compound; system; functional; remark; infrared intensity (per cell, field normal to the surface) [km/mol]
amorphous SiO2 with 4.1 OH per nm²; "band of the rock of CH3 bonded to Si (mixed with the antisymmetric Si-C stretch of CH3 bonded to Si; the 2nd highest in wavenumber of 3 such; 2 modes per cell) at the reacting site after the step O-H* + SiMe3Cl → O-SiMe3* + HCl, 1.5 nm² cell"; r²SCAN+rVV10; "not checked against measurements; one small patch, and a learned potential made the glass; the product may have lower forms"; 13